ωB97M-V/SMD//B3LYP-D4 with no outer waters run on [Co(C2H4O7P2)(H2O)4]2- (solvent: water), octahedral, quartet, ligand bound by 2 phosphoryl O, protonated at alcohol O; ligand, in any protonation state: 1-hydroxyethane-1,1-diphosphonate finished: lowest Wiberg bond order from Co to the ligand's phosphoryl O = 0.21, highest Wiberg bond order from Co to the ligand's phosphoryl O = 0.22, WBI_min(Co–OH2) = 0.13, largest Co–water Wiberg bond order = 0.15